Within HSE06, monoclinic Zn$_2$SiGeN$_4$ [Pc] is found to have a calculated E$_{gap}$ of 4.36 eV.
A neutral Ru interstitial in RuBr3 [P63/mcm] (under +1.2% of biaxial strain in the (0001) plane, 24-atom cell, Br-rich) was studied in r2SCAN+rVV10 (remark: doubtful: it includes the strain energy of another functional's geometry), where its formation energy E$_f$ equals 3.59 eV.
Within PBEsol, a sheet of La2C2IBr is found to have a WF of 4.73 eV.
The (100) surface of MgZn2Te3 [Imm2] (4.4 Å film) was studied in HSE06@PBE, where its calculated E$_{gap}$ equals 3.38 eV.
Within PBEsol, Ti3VMn4B4 [Amm2] is found to have a magnetic moment per atom of 0.04 μB per atom.
A neutral Si vacancy in willemite-II Si3N4 [I-43d] (28-atom cell) was studied in LDA, where its calculated width of the largest electronic gap close to E$_F$ equals 3.359 eV and its calculated highest occupied to lowest unoccupied eigenvalue gap equals 0.000 eV. As measured, undoped Si3N4 (amorphous) has a band gap of 5.0 eV (298 K).
Within r²SCAN, ScNbB2 [Pmn21] is found to have a mean atomic volume of 12.2 Å3/atom.
Within PBEsol, a (111)-oriented surface of diamond (C) (hydrogen-terminated film, 18.6 Å thick) is found to have an ionization potential (IP) of 3.30 eV.
Within PBE+D3(BJ), a two-dimensional (2D) nanosheet of α-SnO [P4/nmm] (layer count 4) is found to have an energy of cleavage of 0.58 J/m^2.
Within optB86b-vdW, a sheet of SnGeSSe [Pm] (4 layers) (remark: doubtful) is found to have an electron band mass of 0.32 m_e.
Titanium-site bismuth in trigonal HfZrTiN$_3$ [P3m1] (1 out of 4) was studied in PBEsol, where its energy of substitution equals 8.09 eV.
A (110)-oriented surface of InSb (11.4 Å slab) was studied in LDA, where its ionization potential (IP) equals 4.70 eV. In experiments on the (110) surface of InSb (F-43m), the ionisation energy is 4.77 eV (single crystal, (110) face, photoelectric threshold).
Within PBEsol, a (11-20)-oriented surface of trigonal Ga$_2$PAs [P3m1] (7.8 Å slab) is found to have an average nearest-neighbour interatomic distance of 2.348 Å, a film thickness (nucleus to nucleus) of 6.501 Å and a smallest interatomic separation of 2.299 Å.
Within r2SCAN+D3(BJ), a (10-10)-oriented surface of AlN (10.8 Å slab) (remark: doubtful: it includes the strain energy of another functional's geometry) is found to have a γ$_{surf}$ of 2.68 J/m^2.
Within LDA, a (001)-oriented surface of orthorhombic CrGeTe$_2$ [Pnnm] (6.1 Å slab) is found to have a γ$_{surf}$ of 0.71 J/m^2.
Aluminum-site silicon in trigonal AlBN$_2$ [P3m1] (1 out of 9) was studied in PBEsol, where its calculated width of the largest electronic gap close to E$_F$ equals 3.753 eV and its calculated highest occupied to lowest unoccupied eigenvalue gap equals 0.000 eV.
cubic InN [F-43m] was studied in revPBE (remark: doubtful), where its G$_{VRH}$ equals 45.27 GPa, its polycrystalline Young's modulus (Hill) equals 119.2 GPa, its second-order elastic constant C$_{11}$ equals 141.1 GPa, its second-order elastic constant C$_{12}$ equals 92.05 GPa, its second-order elastic constant C$_{44}$ equals 68.19 GPa and its Poisson's ratio ν$_H$ in the Hill approximation equals 0.317.
A neutral antimony-on-indium antisite in monoclinic InGa$_2$N$_2$Sb [Cm] (30-atom supercell, referenced to the pure elements) was studied in PET-OMat-S (machine-learned potential), where its formation energy E$_f$ equals 0.35 eV.
A (010)-oriented surface of orthorhombic Hf$_2$Ti$_2$CN [Cmmm] (7.6 Å slab) was studied in rev-vdW-DF2, where its WF equals 3.54 eV.
Oxygen-site phosphorus in hexagonal LiO [P6$_3$/mmc] (1 out of 16) was studied in PBE, where its lattice parameter a equals 3.233 Å, its c-axis lattice parameter equals 7.900 Å, its average distance from the dopant site to its nearest neighbor equals 1.686 Å and its relative change in mean atomic volume equals 7.754 %.
The (010) surface of TiNbSi4 [Amm2] (3.5 Å film) was studied in PBEsol, where its WF equals 4.70 eV.
Within PBEsol, orthorhombic TiSiO$_4$ [Pmn2$_1$] is found to have a direction-averaged hole mass m$_h$ (harmonic mean) of 1.719 m_e.
tetragonal MgNiH$_2$ [P4/mmm] (at a (001) biaxial strain of +1%, indices referred to the ordered structure's axes) was studied in PBEsol, where its density of states within about 0.4 eV of the Fermi energy equals 0.176 states/eV per atom.
rhombohedral FeCoPtNi [R3m] was studied in EAM (force field) (remark: doubtful: the cell and its end members may not have kept one structure), where its mixing energy relative to FeCo$_2$Ni and FePt$_2$Ni in the R3m structure equals -52.09 meV/atom.